Calculations on Al3V3As8 (P-6) with SCAN yield an electronic density of states near the Fermi level (within about 0.4 eV) of 0.379 states/eV per atom.
With LDA, we obtain for Ba2PbSnF8 (P4mm) a calculated band-gap energy of 3.31 eV.
With PBEsol, we obtain for GaAlO3 (Pmn21) (+1% biaxial strain in the (001) plane, other dimensions held) (remark: doubtful) a harmonic average of the effective mass of holes over crystal directions of 2.519 mₑ.
With rev-vdW-DF2, we obtain for TiV2 (Fd-3m) (+1.5% uniaxial strain along [111], other dimensions held) an electronic density of states near the Fermi level (within about 0.2 eV) of 2.739 states/eV per atom.
Calculations on LiAg2Ga (Fm-3m) (on the lattice of LiAg2Al) with PBEsol yield an electronic density of states near the Fermi level (within about 0.2 eV) of 0.266 states/eV per atom, a mean carrier speed at the Fermi energy of 12.36 10⁵ m/s, a polycrystalline shear modulus in the Voigt-Reuss-Hill approximation of 31.79 GPa, a polycrystalline Young's modulus (Hill) of 84.88 GPa, an elastic tensor component C11 of 101.9 GPa and an elastic tensor component C12 of 77.79 GPa.
With PBEsol, we obtain for Na2Sr2CS (P-6) (+1.5% uniaxial strain along [0001]) a mean strain normal to the load axis of -0.407 %.
With PBE, we obtain for MoGeSi (Cmcm) (-1% biaxial strain in the (010) plane) a mean atomic volume of 14.2 Å^3/atom.
Calculations on TeMoO6 (P4/mmm) (on the lattice of WMoO6) with PBEsol (remark: doubtful) yield an electronic density of states near the Fermi level (within about 0.2 eV) of 0.178 states/eV per atom.
With MACE-MPA-0 (machine-learned potential), we obtain for HfMn (P-6m2) (remark: not the ground state; doubtful: it relaxed to a cell whose proportions differ from the given one's by over 8%; without LO-TO splitting) a highest Γ-point phonon frequency of 109 cm-1.
Calculations on TiNbAlC (P-6m2) with PBEsol yield a lowest zone-center optical phonon frequency (negative if imaginary) of 89.87 cm-1.
Calculations on TiGe (P63/mmc) with r²SCAN (remark: doubtful) yield a mean carrier speed at the Fermi energy of 2.911 10⁵ m/s.
Calculations on ordered GeSe0.5Te0.5 (R-3m) with PBEsol yield an E_form of -0.16 eV atom⁻¹.
With PBEsol, we obtain for Mg4CdCoO6 (P-3m1) an E_form of -2.13 eV atom⁻¹.
With rev-vdW-DF2, we obtain for GST-124 (GeSb2Te4) (R3m) (+5.4% shear strain between [1-100] and [11-20]) a mean NN distance of 2.963 angstrom, a minimum first-shell coordination distance d_min of Sb of 2.983 angstrom and a maximum first-shell Sb–neighbour separation r_max of 3.222 angstrom.
With rev-vdW-DF2, we obtain for wurtzite boron nitride a polycrystalline shear modulus in the Voigt-Reuss-Hill approximation of 385.8 GPa, a polycrystalline Young's modulus (Hill) of 863.7 GPa and a total energy with respect to the P63/mmc structure of 11.60 meV/atom. In the lab, BN (cubic, F-43m) shows a shear modulus of 405 GPa (polycrystal, 298 K, binderless sintered, grain size 2-12 um). In the lab, BN (hexagonal, P63/mmc) shows a Young's modulus of 33.9 GPa (ceramic, 297 K, hot-pressed, 97% BN, perpendicular to molding pressure).
Calculations on ordered In0.5Al0.5P (P3m1) (P3m1 order with 33% unlike pairs) with PBEsol yield a mean atomic volume of 22.8 Å^3/atom.